Calculated properties

At the r2SCAN level, a Ru_Al center in Al₇BN₈ [Cm] (alloy with ordered site occupancy, 4b crystallographic site with 4 adjacent nitrogen atoms, 1.90 Å away on average) (remark: the spin is unsure) shows a local magnetic moment on the Ru atom in charge state +2, within its PAW sphere of 0.63 Bohr magnetons, a local magnetic moment on the Ru atom in charge state 0, within its PAW sphere of 0.74 Bohr magnetons and a local magnetic moment on the Ru atom in charge state -1, within its PAW sphere of 1.33 Bohr magnetons.